Simulation summary

Compound; Space group; System; Method; Result
AgCl6Cs2Lu; Fm-3m; V_Cs^{0}, 40-atom cell, from the pure elements; PBEsol; ΔEf 4.7 eV
K3Nb2O9Ta; Pm; V_Nb^{0} (site 1 of 2), 30-atom cell, from the pure elements; r2SCAN+rVV10; ΔEf 18.5 eV
Co7Fe8Ni; Fmmm; Ru_Co (site 1 of 4), 1 in 14; r2SCAN+rVV10; "density of states N(E) averaged over approximately EF ± 0.4 eV 0.568 states/eV per atom; spin polarization ratio near the Fermi energy -50.90 %; net spin magnetization integrated over the cell 74.93 Bohr magnetons; maximum site-projected spin moment 3.124 Bohr magnetons"
Cr3Te8Ti; R-3m; ultrathin sheet, 2 layers; TM; "density of states N(E) averaged over approximately EF ± 0.2 eV 0.392 states/eV per atom; spin polarization ratio near the Fermi energy 42.20 %; maximum site-projected spin moment 2.809 Bohr magnetons"
Ca4Te3Se; Pm-3m; -; r2SCAN; "calculated widest band gap in the vicinity of the Fermi level 2.066 eV; calculated energy gap between occupied and unoccupied states 2.066 eV"
Rh3Sn; P6_3/mmc; (10-10) facet, 4.8 Å film; r2SCAN+SOC; E_surf 1.5 J m⁻²
Sc2ZrCo3; P4/mmm; -; r2SCAN+rVV10; cell volume per atom 16 A^3/atom
AlAsGa6Sb6; Imm2; Te_Sb (site 3 of 3), 1 in 12; PET-MAD-S 1.6 (machine-learned potential); energy of substitution -0.1 eV